Computed values

At the r2SCAN on r2SCAN+rVV10 geometries level, the reaction Si-N + HF → Si-F + H-N of one molecule with one Si-N bond in amorphous Hf2Si2O5N2 (at one 1.71 Å bond picked for a low transition state, with the attacked Si bonded to 1 O and 3 N, and the leaving N to 1 Si and 2 Hf at angles of 122° and 130° to the bond) (remark: the same calculation in r2SCAN+rVV10 missed its lab check on reaction energies; a learned potential made the glass; the search is unsure in glasses with a metal; the molecule splits at another bond first; the attacked bond doesn't fully break) shows a reaction energy ΔE referenced to the isolated molecule and the bare glass, negative if favorable of -0.93 eV.

According to RPBE//rev-vdW-DF2, splitting of chemisorbed COH into adsorbed CO and a hydrogen adatom on Si-terminated NiSi₂(111) (remark: not checked against measurements) has an energy of reaction with all species adsorbed separately of -0.81 eV.

At the r2SCAN+rVV10//rev-vdW-DF2 level, the reaction Ti(N(CH3)2)2Cp(NH)* → Ti(N(CH3)2)2(Cp)* + NH* on N/Ti-terminated TiN(100) (remark: this method puts whole depositions too far uphill) shows an energy of reaction with all species adsorbed separately of 0.84 eV.

According to r2SCAN+rVV10//rev-vdW-DF2, the reaction Al(CH3CH(CH3)O)Cl* → Al(CH3CH(CH3)O)* + Cl* on Al-terminated Al3Ti(110) (remark: this method puts whole depositions too far uphill) has an energy of reaction with all species adsorbed separately of 0.97 eV.

According to rev-vdW-DF2//r2SCAN+rVV10, the reaction [S]* + Mo(NtBu)2(NMe2)2 → NMe2* + [S]Mo(NtBu)2(NMe2)* (Mo(NtBu)2(NMe2)2 = bis(tert-butylimido)bis(dimethylamido)molybdenum) at a full inhibitor layer of butanethiol (bound by BuSH → C4H9* + S* + ½ H2; 2.7 per nm²) on clean W(110) (1.48 nm² cell) (remark: not checked against measurements) has a reaction energy from the separated reactants to the adsorbed products of 0.63 eV.

According to rev-vdW-DF2, H transfer from CH₃CH₂OH* to hfac* to form Hhfac* and CH₃CH₂O* on the Cu(111) surface (Hhfac: hexafluoroacetylacetone (enol), hfac: hexafluoroacetylacetonate) (remark: not checked against measurements) has an energy of reaction with all species adsorbed separately of 0.01 eV.

According to optB88-vdW//rev-vdW-DF2, splitting of chemisorbed CH₃NCH₂ into adsorbed CH₃NCH and a hydrogen adatom on Al-terminated Al₃Ta(110) (remark: not checked against measurements) has an energy of reaction with all species adsorbed separately of 0.53 eV.

According to optB88-vdW//rev-vdW-DF2, the dissociation of adsorbed HF into adsorbed F and H on Si/Ti-terminated Ti₅Si₃(0001) (remark: not checked against measurements; the program warned about an electronic state) has an energy of reaction with all species adsorbed separately of -3.44 eV.

According to r2SCAN+rVV10//rev-vdW-DF2, *CH₂OH → *HCHO + *H on the Hf/N-terminated HfN(100) facet (remark: not checked against measurements; the program warned about an electronic state) has an energy of reaction with all species adsorbed separately of -1.13 eV.

According to rev-vdW-DF2//r2SCAN+rVV10, the reaction Br* + H* → HBr(g) (recombinative desorption) at two neighbouring top atoms (Ge-Br and Ge-H) on H/Si(111) surface, H-covered everywhere but the reaction site (1.15 nm² cell) (remark: not checked against measurements) has a reaction energy including product desorption of 2.58 eV, a reaction energy to the adsorbed products, before desorption of 2.27 eV and a product desorption energy of 0.32 eV.

At the RPBE//r2SCAN+rVV10 level, the etch step *ReO + *O → ReO2(g) (the Re is an adatom, and takes O from the terrace) on Re(0001) with 1.0 O per nm² on its terrace (1.05 nm² cell) (remark: not checked against measurements; the open-shell product is less sure) shows a net reaction energy after product desorption of 4.36 eV, an E_des of the gaseous product of 3.95 eV and an energy to desorb the gaseous product from its lowest-energy adsorbed form found of 4.52 eV.

According to rev-vdW-DF2, the reaction MoO(PhEt)* → Mo(PhEt)* + O* on Mo(110) (PhEt: ethylbenzene) (remark: this method puts whole depositions too far uphill) has an energy of reaction with all species adsorbed separately of -0.15 eV.

At the RPBE//r2SCAN+rVV10 level, the etch step (*Ge)2GeCl2 → the surface without it + GeCl2(g) (GeCl2 leaving; once the site has reacted with 1 HCl) on Ge(100) 2×1 with both atoms of every dimer bearing one Cl (1.28 nm² cell) (remark: not checked against measurements; includes the strain of a crowded layer) shows a reaction energy to the adsorbed products, before desorption of 0.05 eV.

At the RPBE//rev-vdW-DF2 level, CF₂CCHCCF* → CCCHCCF₂* + F* on the Al-terminated θ-CuAl₂(001) surface (remark: not checked against measurements) shows an energy of reaction with all species adsorbed separately of -1.79 eV.

According to RPBE//rev-vdW-DF2, the reaction CH3CH2CH2C* → CH3CH2CHC* + H* on Si-terminated C54-TiSi2(111) (remark: not checked against measurements) has an energy of reaction with all species adsorbed separately of 0.25 eV.

According to r2SCAN+rVV10//rev-vdW-DF2, the reaction BN(C(CH3)(NCH3))(CH3)* → Me-amd* + B* on Ru(10-15) (Me-amd: N,N'-dimethylacetamidinate) (remark: not checked against measurements) has an energy of reaction with all species adsorbed separately of -0.11 eV.

According to rev-vdW-DF2//r2SCAN+rVV10, the reaction O-H* + Zr(NMe2)4 → O-Zr(NMe2)3* + HNMe2 (Zr(NMe2)4 = tetrakis(dimethylamido)zirconium) at a full inhibitor layer of (dimethylamino)trimethylsilane (bound by SiMe3(NMe2) + H* → SiC3H9* + C2H7N; 3.0 per nm²) on hydroxylated monoclinic ZrO₂ (1̄11) surface with a bridging OH density of 4.5 nm⁻² (1.33 nm² cell) (remark: not checked against measurements) has a reaction energy from the separated reactants to the adsorbed products of 3.02 eV and a net reaction energy with reactants and products at infinite separation of 1.70 eV.

At the RPBE//rev-vdW-DF2 level, Al(C5H5)(N(CH₃)₂)2* decomposition to Al(N(CH₃)₂)2* and C5H5* on the Al/Co-terminated CoAl(110) slab (remark: this method puts whole depositions too far uphill; the program warned about an electronic state) shows an energy of reaction with all species adsorbed separately of -0.27 eV.

At the rev-vdW-DF2 level, the reaction BCl* + H* → HCl* + B* on Rh(111) (remark: not checked against measurements) shows an energy of reaction with all species adsorbed separately of 1.76 eV.

According to rev-vdW-DF2//r2SCAN+rVV10, the reaction O-H* + Hf(NEtMe)4 → O-Hf(NEtMe)3* + HNEtMe (Hf(NEtMe)4 = tetrakis(ethylmethylamido)hafnium) at a full inhibitor layer of acetic acid (bound by AcOH + OH* → C2H3O2* + H2O; 3.4 per nm²) on amorphous SiO₂ film surface with an areal OH density of 4.1/nm² (1.45 nm² cell) (remark: not checked against measurements; one patch of a glass that a learned potential made; the slab has a lower form) has a reaction energy from the separated reactants to the adsorbed products of -0.78 eV and a net reaction energy with reactants and products at infinite separation of -0.86 eV.

At the r2SCAN+rVV10 level, the reaction Hf(NMe2)4 → Hf(NMe2)3* + NMe2* (with further changes of bonds; Hf(NMe2)4 = tetrakis(dimethylamido)hafnium) on hydroxylated monoclinic HfO₂(1̄11) surface with 2.3 terminal and 2.3 bridging OH groups per nm² (1.31 nm² cell) (remark: not checked against measurements; other bonds change too) shows a reaction energy before product desorption, relative to the separated reactants, with the surface annealed of -4.46 eV.

According to ωB97M-V//r2SCAN+rVV10, the reaction Hf(NMe2)4 → Hf(NMe2)3* + NMe2* (Hf(NMe2)4 = tetrakis(dimethylamido)hafnium) on amorphous Ta₂O₅ film surface with an areal OH density of 4.7/nm² (1.27 nm² cell) (remark: not checked against measurements; one patch of a glass that a learned potential made; the slab has a lower form) has a reaction energy from the separated reactants to the adsorbed products of -2.08 eV.

According to optB88-vdW//rev-vdW-DF2, CH₃CH₂CHC* dissociation to CH₂CH₂CHC* + H* at the (211) surface of iridium (remark: not checked against measurements) has an energy of reaction with all species adsorbed separately of -0.27 eV.

At the rev-vdW-DF2//r2SCAN+rVV10 level, the reaction SiH3* + H* → SiH2* + H2(g) (elimination from an adsorbed fragment; the group's H leaves with the other site's H) at two bonded surface atoms (Ga-H and N-SiH3) on otherwise bare GaN(101̄0) (1.32 nm² cell) (remark: not checked against measurements) shows a reaction energy including product desorption of 2.09 eV, a reaction energy to the adsorbed products, before desorption of 1.90 eV and a product desorption energy of 0.19 eV.

At the RPBE//rev-vdW-DF2 level, the reaction ScCp2* + H* → Sc(Cp)* + CpH* on Al/Sc-terminated Al3Sc(111) (remark: this method puts whole depositions too far uphill) shows an energy of reaction with all species adsorbed separately of 0.61 eV.

At the HSE06-D3(BJ)//r2SCAN+rVV10 level, the reaction Ru(tmm)(CO)3 → Ru(tmm)(CO)2* + CO (Ru(tmm)(CO)3 = tricarbonyl(trimethylenemethane)ruthenium) at a full inhibitor layer of butanal (bound by butanal → C4H8O*; 0.9 per nm²) on amorphous Si₃N₄ surface with 4.3 NH₂ nm⁻² and 4.3 NH nm⁻² (1.16 nm² cell) (remark: not checked against measurements; its edge-sharing tetrahedra may be unusually reactive; one patch of a glass that a learned potential made; the slab has a lower form) shows a reaction energy from the separated reactants to the adsorbed products of -0.15 eV and a net reaction energy with reactants and products at infinite separation of 0.25 eV.

According to rev-vdW-DF2 on r2SCAN+rVV10 geometries, the reaction Ti-O + H2O → Ti-OH + H-O of one molecule with one Ti-O bond in amorphous TiO2 (at one 2.02 Å bond picked as typical, with the attacked Ti bonded to 6 O, and the leaving O to 3 Ti at angles of 101° and 138° to the bond) (remark: the same calculation in r2SCAN+rVV10 missed its lab check on reaction energies; a learned potential made the glass; other bonds change too; the search is unsure in glasses with a metal; the attacked bond doesn't fully break) has a reaction energy ΔE referenced to the isolated molecule and the bare glass, negative if favorable of 0.81 eV.

At the rev-vdW-DF2//r2SCAN+rVV10 level, the etch step *Al + *Br → AlBr(g) (the Al is an adatom, and takes Br from the terrace) on RuAl(110) with 1.0 Br per nm² on its terrace (1.00 nm² cell) (remark: not checked against measurements; its electronic state is in doubt; r2SCAN+rVV10's magnetism here may be an artefact) shows a net reaction energy after product desorption of 3.07 eV, a reaction energy to the adsorbed products, before desorption of 0.06 eV and an E_des of the gaseous product of 3.02 eV.

According to rev-vdW-DF2, the reaction CH2CHC* → CHCHC* + H* on Ni(111) (remark: not checked against measurements) has an energy of reaction with all species adsorbed separately of -0.06 eV.

At the RPBE//rev-vdW-DF2 level, the surface reaction CH₃C(CH)NCCHN_ads → CH₃C(CH)NC_ads + HCN_ads at the Co/Si-terminated (100) surface of CoSi (remark: not checked against measurements) shows an energy of reaction with all species adsorbed separately of -0.03 eV.

At the optB88-vdW//rev-vdW-DF2 level, H loss from cyclo[CH₂CH₂CH₂CHCH]* to the surface, giving cyclo[CH₂CH₂CHCHCH]* + H*, on Co/Si-terminated CoSi₂(110) (remark: not checked against measurements) shows an energy of reaction with all species adsorbed separately of 0.68 eV.

According to PBE0-D3(BJ) on r2SCAN+rVV10 geometries, the reaction Si-CH3 + H2O → Si-OH + CH4 of one molecule with one Si-CH3 bond in organosilica glass (SiCOH) with Si:CH3 = 3:2 (model composition Si₂₇C₁₈O₄₅H₅₄) (lowest found in a search over such bonds) (remark: the same calculation in r2SCAN+rVV10 missed its lab check on reaction energies; the glass is a bond-switching model) has an energy of reaction (referenced to the free gas and pristine glass, with the byproduct desorbed to the gas phase, negative when favorable) of -1.23 eV.